Simulation summary

| formula | symmetry | system | theory | total magnetization of the cell [Bohr magnetons] | max. atomic spin moment ms [Bohr magnetons] |
|---|---|---|---|---|---|
| CaOF | C2/m, monoclinic | N dopant on an O site (N_O), 25% N doping | r2SCAN+D3(BJ) | 1 | 0.392 |